Simulation summary

| Crystal | System | Method | Remark | Result |
|---|---|---|---|---|
| a C vacancy near the interface of SiO2 on the polar faces of 4H-SiC | 6.4 Å into the 4H-SiC from interface 1, the Si face, (0001), of 4H-SiC against SiO2, at a site bonded to 4 Si | HSE | one site in one model; this method missed its lab check | isotropic Si-29 hyperfine coupling of the atom with the most spin (charge state +1) -159.5 MHz |
| SiO2 on Si(001) under 1.5% biaxial compression | Si dangling bond (backed by three Si, a model of the Pb1 centre) near the interface, z = 1.0 Å into Si, with z = 0 at interface 1 | HSE | one site in one model; this method missed its lab check | isotropic Si-29 hyperfine coupling of the atom with the most spin (charge state 0) -337.5 MHz |